Computed values

| compound | symmetry | case | functional | remark | surface energy [J/m2] |
|---|---|---|---|---|---|
| UBN | Cmcm | (100) surface, 7.1 Å film | HSE06 | doubtful: it includes the strain energy of another functional's geometry | 2.55 |
| BiF3 | P-3c1 | (0001) surface, 3.6 Å film | HSE06 | - | 0.28 |
| Rb2ZnGe | Cmcm | (010) surface, 11.8 Å film | PET-OMAD-S+D3(BJ) (machine-learned potential) | - | 0.64 |
| Y<sub>2</sub>FeGa<sub>6</sub> | Fm-3m, no. 225 | (1 1 1) facet, 9.9 Å thick film | PBEsol | - | 1.24 |
| Pu<sub>2</sub>Pd<sub>2</sub>In | P4/mbm, no. 127 | (1 0 0) facet, 3.7 Å thick film | PBEsol+SOC | not the ground state | 1.40 |
| BaCd | Pm-3m, no. 221 | (1 1 0) facet, 5.9 Å thick film | PBEsol | - | 0.49 |
| MoAlSb | I4mm | (100) surface, 3.4 Å film | SevenNet-0 (machine-learned potential) | - | 1.08 |
| MgScS<sub>2</sub> | R-3m, no. 166 | (11-20) facet, 3.6 Å thick film | WC | doubtful: it includes the strain energy of another functional's geometry | 1.02 |
| MoMnFeAl | F-43m, no. 216 | (1 1 0) facet, 8.2 Å thick film | MACE-MPA-0 (machine-learned potential) | - | 2.18 |
| FeCoNi3 | I4mm | (100) surface, 4.9 Å film | PET-OMat-S (machine-learned potential) | - | 2.43 |
| CoAgAl<sub>2</sub> | P-3m1, no. 164 | (10-10) facet, 9.8 Å thick film | HSE06 | doubtful: it includes the strain energy of another functional's geometry | 0.85 |
| MgZnSe<sub>2</sub> | Pna2<sub>1</sub>, no. 33 | (1 0 0) facet, 10.6 Å thick film | r2SCAN | - | 0.43 |
| Ca<sub>4</sub>IrZn | C2/c, no. 15 | (0 0 1) facet, 8.2 Å thick film | HSE06 | doubtful: it includes the strain energy of another functional's geometry | 0.76 |
| NbW<sub>2</sub>Mo<sub>8</sub> | C2/m, no. 12 | (1 1 0) facet, 8.3 Å thick film | vdW-DF2 | doubtful: it includes the strain energy of another functional's geometry | 2.66 |
| alpha-CuAlBr<sub>4</sub> | - | (1 0 1) facet, 15.0 Å thick film | PET-OMAD-S (machine-learned potential) | - | 0.07 |
| Cd<sub>5</sub>Se<sub>3</sub>Te<sub>2</sub> | R3m, no. 160 | (0 1 0) facet, 6.6 Å thick film | SOGGA | doubtful: it includes the strain energy of another functional's geometry | 0.31 |
| Ca<sub>2</sub>SnS<sub>4</sub> | Pbam, no. 55 | (1 0 0) facet, 7.0 Å thick film | HSE06 | - | 0.87 |
| YZrPSe | R3m | (11-20) surface, 5.7 Å film | PBEsol | - | 1.42 |
| CdSnZn<sub>2</sub>Te<sub>4</sub> | C2/m, no. 12 | (1 0 0) facet, 6.8 Å thick film | PET-OMat-S (machine-learned potential) | - | 0.16 |
| K<sub>3</sub>ReH<sub>6</sub> | Fm-3m, no. 225 | (1 1 0) facet, 6.0 Å thick film | PBEsol+SOC | - | 0.28 |
| MgVO<sub>3</sub> | Cmcm, no. 63 | (1 1 0) facet, 9.3 Å thick film | PBEsol | - | 1.19 |
| Ta<sub>2</sub>VRu<sub>5</sub> | Pbam, no. 55 | (1 0 0) facet, 5.3 Å thick film | BEEF-vdW | doubtful: it includes the strain energy of another functional's geometry | 2.92 |
| FePt<sub>2</sub> | I4/mmm, no. 139 | (0 0 1) facet, 11.3 Å thick film | r2SCAN | - | 1.59 |
| Cs<sub>2</sub>PdHgCl<sub>6</sub> | I4/mmm, no. 139 | (1 0 0) facet, 11.1 Å thick film | r2SCAN | - | 0.20 |